Simulation summary

Within PBE+D3(BJ), a neutral Li vacancy (site 2 of 2) in Li2Zn (Cm) (27-atom cell, Zn-rich) (remark: doubtful: it includes the strain energy of another functional's geometry) is found to have an energy of formation of 0.82 eV.